At the DD-PBE0 on HSE06 geometries level, C on O's site next to C on O's site in HfO2 (Pca21) (charge -1, spin 1/2, on the O site with 4 Hf at a mean 2.18 Å and the O site with 4 Hf at a mean 2.18 Å, about C1 symmetry, nucleus: Hf with 5 O at 2.07 to 2.22 Å and 2 C at 2.14 to 2.18 Å, 2.18 Å from the atom with the most spin) (remark: the electron may be partly the host's own) shows a Voronoi spin population of the atom of -0.008 electrons.

At the PBEsol level, Cu diffusion along the Σ7 (21-30)[0001] symmetric tilt grain boundary in hcp Ru (remark: the same calculation in r2SCAN missed its lab check; may depend on the cell's width) shows an activation energy difference relative to bulk diffusion, along the easiest direction of -2.60 eV and an E$_a$,gb(min) − E$_a$,bulk + ΔE$_{seg}$ of -3.36 eV.

At the r2SCAN+rVV10 level, a top Ti atom (originally bonded to 5 O) carrying 4 CH3COO (the surface has 4 H on its O atoms) on clean anatase TiO$_2$(101) (surface unit cell of 1.55 nm²) (remark: a state may be metastable) shows a Bader charge on Ti of 2.32 e, an overall QTAIM (Bader) charge of the ligands of -2.67 e, an outward displacement of the Ti atom of 2.63 Å, a bond length from the Ti atom to its nearest bonded surface atom of 1.66 Å and a number of surface bonds retained by the Ti atom of 1.

At the r2SCAN+rVV10 level, an isolated slab with 6 metal-atom layers built from bulk P21/c ZrO$_2$ in the ($\bar{1}$11) orientation (bare, doped with 1 La for Zr and 1 F for O per 44 Å² cell, dopants in the outermost cation layer) (remark: not checked against measurements) shows a shortest La–F distance of 3.62 Å and a mean change in the vectors of bonds distant from the dopant sites of 0.01 Å.

According to ωB97M-V//r2SCAN+rVV10, the ligand transfer F* + HI → I* + HF, which hands I to a top Al atom (originally bonded to 5 F) on α-AlF$_3$(11$\bar{2}$0) slab (surface unit cell of 1.39 nm²) (remark: r2SCAN+rVV10 missed its lab check on barriers) has an activation energy E$_a$, referenced to the adsorbed state of 0.59 eV, a transition-state energy relative to the separated reactants of 0.01 eV and a reverse barrier height referenced to the adsorbed products of 0.66 eV.

According to HSE06 on r2SCAN geometries, an O atom (bonded to 1 In and 3 Zn at 1.93 to 2.15 Å) in non-crystalline In-Zn oxide of metal composition In:Zn = 2:1 (pristine, quenched model 3) (remark: such values missed their lab check; a learned potential made the glass) has a NQCC C_Q for ¹⁷O of -1.56 MHz.

At the r2SCAN+rVV10 level, a surface O atom (bonded to H and Si, and to Al of the adsorbate; 0.1 Å below the adsorbate-free surface's top heavy atom) beside the adsorbed product of the step O-AlEt2* + O3 → O-AlEt(CH2CH2-OOOH)* (earlier: AlEt3 monomer binds at O-H and loses Et as C2H6) on low-cristobalite SiO$_2$ (101) facet terminated by single silanols at 4.9/nm² (adsorbed at a surface density of 0.61 × 10¹⁴ per cm²) (remark: the product may have lower forms) shows a bonded O–H distance of 0.97 Å, a bonded O–Si distance of 1.68 Å and a surface–adsorbate O–Al bond length of 1.99 Å.

At the PBEsol on HSE06 geometries level, nitrogen on the phosphorus site next to oxygen on the phosphorus site in gallium monophosphide (charge 0, spin 1/2, about Cs symmetry, nucleus: Ga with 1 N at 2.05 Å and 2 P at 2.43 Å, with the most spin) (remark: the isotropic part lacks core polarization) shows a gallium-69 contact hyperfine constant of 1852 MHz and a ⁶⁹Ga anisotropic hyperfine parameter b (A∥ = a + 2b) of 63.1 MHz.

According to rev-vdW-DF2, an isolated Si adatom on a 1T-HfSe$_2$ monolayer (remark: the same calculation in r2SCAN+rVV10 missed its lab check on barriers) has an E$_a$ for hopping along the fast-diffusion direction of 0.553 eV.

According to r2SCAN molecular dynamics, the recoil ejection of Mg from the surface of MgO(100), initially bare, with O swapped for 2 F at 5.7 nm⁻² (kick along the outward normal to Mg, 1 Mg-O and 4 Mg-F bonds to the surface, 0.16 Å below the highest atom, 1.41 nm² cell at 0 K, one trajectory at 13.44 eV recoil) has a max. Mg restoring force of 5.42 eV/Å, an outward z-displacement of Mg at max. force of 1.34 Å, a polar angle of the outgoing velocity as the Mg comes free of 8 degrees, a lateral translational energy of Mg upon detachment from the surface of 0.02 eV, a kinetic energy E$_k$ of the slab as the magnesium atom comes free of the surface of 1.13 eV and a largest displacement of any substrate atom when the magnesium atom breaks free of the surface of 0.67 Å.

According to RPBE//r2SCAN+rVV10, the etch step (*N)SiF3 + HF(g) → *NH + SiF4(g) (HF breaking the last Si-N back bond; once the site has reacted with 2 HF) on β-Si3N4(0001) with 6.0 F and 6.0 NH per nm² (1.50 nm² cell) (remark: r2SCAN+rVV10 missed its lab check on barriers) has a forward barrier from the adsorbed state of 1.18 eV, a transition-state energy relative to the separated reactants of 1.13 eV and a reverse activation barrier with respect to the adsorbed final state of 2.26 eV.

According to ωB97M-V//r2SCAN+rVV10, the reaction Ga* + 3 F* + PMe3(g) → Ga vacancy + GaF3(PMe3)(g) at a top Ga atom (originally bonded to 5 F) on a-GaF$_3$ (surface unit cell of 1.39 nm²) (remark: not checked against measurements; one site of one small amorphous model) has a net reaction energy per atom removed of 1.29 eV.

At the LAK ΔSCF on r2SCAN geometries level, an added O atom (bonded to 4 Ti at 1.98 to 2.27 Å; 0.3 Å into the electrode from the electrode's outer plane) at interstitial O (0.3 Å into the electrode from the electrode's outer plane) in a stack of TiN(001)/m-HfO$_2$(010)/TiN(001) stack with 7.5 extra O atoms per nm² (remark: atoms' shifts narrowly missed their lab check; one small model of the interface; includes a wider rearrangement of the stack; atoms move off their sites; the shift's zero is unsure by a few tenths of an eV; includes this model's interface dipole) shows a binding-energy shift of the O 1s photoelectron line from its mean position in defect-free m-HfO$_2$(010) at 3–5.5 Å from the metal of -0.26 eV.

At the rev-vdW-DF2 level, O diffusion into the Ni/Si-terminated NiSi(111) surface (cell axes with b < a < c, 1.3 O/nm², from the most stable site within the top 2.15 Å to the most stable site 2.15–4.3 Å below the surface) (remark: not checked against measurements; a host atom moved far off its site; metastable, as a structure with a displaced host atom lies over 1 eV lower; the saddle leads to a state with a displaced host atom; not the effective barrier, as the route passes a lower minimum that would trap the atom) shows a saddle-point energy relative to the initial site, ZPE not included of 0.45 eV.

According to transition-state theory on PBEsol with r2SCAN+rVV10's prefactor, Bi_1 on clean AlN(10$\bar{1}$0) (remark: the same calculation in r2SCAN+rVV10 missed its lab check on barriers) has a k$_{hop}$ per path along the easiest direction (T = 25 °C) of 56000 s⁻¹, a k$_{hop}$ per path along the easiest direction (T = 100 °C) of 1.8e+06 s⁻¹, a k$_{hop}$ per path along the easiest direction (T = 250 °C) of 9e+07 s⁻¹ and a k$_{hop}$ per path along the easiest direction (T = 400 °C) of 7.9e+08 s⁻¹.

According to r2SCAN+rVV10, Al at the CSL interface of Mo(110) with two graphene layers (preferred site, 1 solute/1.12 nm², 16:22 surface cells, twisted by 6.2°, graphene strained by -0.1% and -2.6% in plane) (remark: an idealized interface, with no sites tried inside the graphene) has a closest Al-Mo separation at the solute atom of 2.67 Å, a closest Al-C separation at the solute atom of 3.23 Å, a Bader charge of the Al solute of 0.91 e and a V$_{Vor}$(Al solute) of 17.2 Å3.

According to rev-vdW-DF2, TaCp(CO)3 adsorbed on N-terminated ε-TaN(10-11) (remark: some starts fell apart, so it may be short-lived) has a minimum adsorbate–surface Ta–N distance of 2.19 Å, a shortest tantalum-tantalum bond from adsorbate to surface of 2.82 Å, a minimum adsorbate–surface C–Ta distance of 2.18 Å, a minimum adsorbate–surface O–Ta distance of 2.03 Å, a max. Ta-C bond length (adsorbate) of 2.40 Å and a max. C-C bond length (adsorbate) of 1.43 Å.

At the PBEsol with spin–orbit coupling + Landauer transport level, the Si-doped Σ9 (114)[1$\bar{1}$0] symmetric tilt grain boundary in fcc Ir (substitutional solute on the Ir site, 0.8 atoms nm⁻²) (remark: the same calculation in r2SCAN missed its lab check on pure metals' clean boundaries; a lower structure may exist; may not be converged) shows an impurity-induced excess boundary resistance (resistance × area) of 0.026 fΩ m², an AR of 0.610 fΩ m², a R̄ of 54.3 % and a Landauer G/A of 0.8890 ×10¹⁵ S/m².

At the PBE0-D3(BJ)//ωB97X-D3(BJ) level, the gas-phase proton-transfer reaction W(NH$_2$)$_2$Br$_3$ + NH$_3$ → W(NH$_2$)$_3$Br$_2$ + HBr (remark: the same calculation in ωB97M-V missed its lab check on activation energies; the saddle lies below the separated products; strong spin-orbit coupling is left out) shows a Δ‡H at 298 K (doublet PES, referenced to separated reactants) of -4.0 kJ mol⁻¹.

According to rev-vdW-DF2//r2SCAN+rVV10, the etch step (*Si)2(*SiH)Si(NH2) + HBr(g) → (*Si)2(*SiH)SiBr + NH3(g) (HBr replacing NH2) on Si(100)-(2×1), with one NH2 and one H on each dimer, and every NH2 on the same side of the row (1.18 nm² cell) (remark: r2SCAN+rVV10 missed its lab check on barriers; a higher saddle may lie on the way; a lower path may exist; the saddle covers only a later part of the step; the saddle covers only part of the step) has a reverse activation barrier with respect to the adsorbed final state of 0.46 eV.

According to TASK, an O vacancy with added 2 H near the interface of Al2O3 on Ga-terminated GaAs(001) (0.1 Å into the amorphous Al2O3 from interface 1, the upper cation-terminated (001) face of GaAs against Al2O3) (remark: one site in one model; one charge is only metastable; the same calculation in HSE06 missed its lab check) has a (0/-1) charge transition level above the VBM of GaAs of 1.97 eV.

At the PBEsol on r2SCAN geometries level, interstitial Pt in NbB2 (P6/mmm) (remark: not checked against measurements; it pushes an atom of B off its site) shows a solution energy of Pt relative to bulk Pt of 6.85 eV.

According to RPBE on rescaled r2SCAN geometries, an additional H atom in a-W$_{64}$B$_{20}$N$_{16}$ (mean across simulation boxes, uncorrected for zero-point motion) (remark: not checked against measurements; for H in metallic glasses such barriers are mostly above the measured ones; a learned potential made the glass) has a permeability activation energy E$_Φ$ per atom referenced to H$_2$(g) of 0.95 eV and an activation energy for diffusion Q$_d$ of 0.87 eV.

According to rev-vdW-DF2, SiH3SiHSiH3 adsorbed on Si-terminated NbSi2(10-12) precovered with 6.5 Br per nm² (1.53 nm² cell) (remark: this method missed its lab check on clean surfaces; the surface itself rearranges; the layer rearranges into a higher form than its reference, and a lower one may exist; an adsorbed state may be short-lived) has a formation energy (reference species: SiH$_4$(g), H$_2$(g)) of 0.06 eV and a ΔΔE_ads vs. clean surface (positive = weaker binding) of 1.71 eV.

According to optB88-vdW//rev-vdW-DF2, the RuO$_4$* → RuO$_3$* + O* step on CsCl-type RuSi(110) with Ru/Si termination and a N(CH$_3$)$_2$ precoverage of 4.1 nm⁻² (0.97 nm² surface supercell) (remark: the same calculation in rev-vdW-DF2 missed its lab check on clean surfaces' barriers; the surface itself rearranges; the layer rearranges into a higher form than its reference, and a lower one may exist; only an estimate, as no saddle converged) has a transition-state level on the energy profile, with the gas-phase reactant as zero of -3.39 eV and a coverage-induced shift of the transition-state energy from its clean-surface value, both relative to the gas phase of 0.80 eV.

At the r2SCAN+rVV10 level, the reaction O-H* + PCl3 → O-PCl2* + HCl (first ligand exchange) on hydroxylated α-Al$_2$O$_3$(0001) surface with 15.3 nm⁻² of bridging OH (1.37 nm² surface cell) shows a ZPE correction to the activation energy relative to the adsorbed state of -0.05 eV, a zero-point vibrational energy (ZPVE) correction to the transition state energy with respect to the isolated reactants of -0.03 eV, a ΔZPE_ads (pre-reaction state) of 0.02 eV and a ΔZPVE from isolated reactants to isolated products of -0.13 eV.

At the LAK on r2SCAN geometries level, an H atom (neighbours In at 1.83 Å (which has 4 O), In at 2.37 Å (5 O); nearest O at 2.59 and 2.63 Å) at an O vacancy holding one H (charge -1; as H on metal; the missing O was bonded to 4 In; nearest metals In at 2.0 Å, In at 2.2 Å, In at 2.4 Å, In at 2.6 Å and Ga at 3.4 Å) in non-crystalline In-Ga oxide of metal composition In:Ga = 2:1 (remark: such values missed their lab check, which had only other elements; a learned potential made the glass; it may ionize in a larger cell; metals trap two of the electrons, and in HSE06 such forms are almost never as stable as charge +1; includes a lasting rearrangement of the glass) shows a ²H quadrupole coupling constant C_Q of 0.053 MHz and an EFG asymmetry parameter η of 0.17.

At the RPBE level, Mo substituting for Co at the coincidence interface of Si-terminated CoSi2(111) with Ru(0001) (one solute atom per 0.86 nm², matched at 7:13 surface cells, rotated by 5.2°, Ru strained by 2% and 2%) (remark: the same calculation in r2SCAN missed its lab check; an idealized interface, with no sites tried inside the Ru; the conductor would break within itself first) shows a ΔW$_{sep}$ per solute atom (Rice-Wang), solute on the CoSi$_2$ fracture surface, negative for embrittlement of 1.03 eV.

According to ωB97M-V/SMD//B3LYP-D4 with 12 explicit outer waters, the aqueous equilibrium [LaCl2(H2O)7]⁺ ⇌ [LaCl2(OH)(H2O)4] + 2 H2O + H⁺ (remark: this method missed its lab check; the method's mean absolute error on like measurements is 1.6 log units; a species often fell apart among outer waters) has a pKa value at 25 °C of 10.4 and a Δ$_r$G⦵(25 °C) of 59.5 kJ mol⁻¹.

According to ωB97M-V//ωB97X-D3(BJ), the gas-phase dissociation Co(CF3)(CO)3⁻ → Co(CO)3 + CF3⁻ (remark: not checked against measurements; the double hybrid and the other functionals disagree) has a dissociation energy (T = 0 K) of 2.39 eV.

At the r2SCAN+rVV10 on rescaled rev-vdW-DF2 geometries level, Zn_Ti in TiSi(210) (Si/Ti-terminated, site depth 0.4 Å) (lattice parameters b < c < a) (remark: the same calculation in rev-vdW-DF2 missed its lab check on pure metals) shows a substitution energy of Zn for Ti relative to bulk Zn and bulk Ti of 1.52 eV and a segregation energy E$_{seg}$ with respect to the same type of site at a depth of 5.1 Å (negative if this site is favoured) of -1.84 eV.

According to HSE06 on r2SCAN geometries, Rh interstitial in a-GeO$_2$ (in charge state +1, E$_F$ = (E$_{VBM}$ + E$_{CBM}$)/2, averaged over the most favourable site per cell) (remark: not checked against measurements; a learned potential made the glass) has an E$_{sol}$ (ref. free Rh atom) of -3.36 eV.